When NH₂ adsorbed on a bare NiSi(010) slab, Pnma convention with the shortest lattice constant along b (coverage 0.89 × 10¹⁴ cm⁻², molecular state) is calculated with RPBE (remark: the thin slab distorts; the surface is metastable, as it has a lower form), the shortest bond from adsorbate N to surface Si is 1.74 Å.